r2SCAN+rVV10 run on KLaSnSe4 (space group P21) finished: normalized first moment of the occupied Sn 5s projected density of states about the VBM = -7.84 eV, tin 5p occupation number per atom = 2.1, selenium 4p occupation number per atom = 4.7, normalized first moment of the occupied Se 4p projected density of states about the VBM = -1.65 eV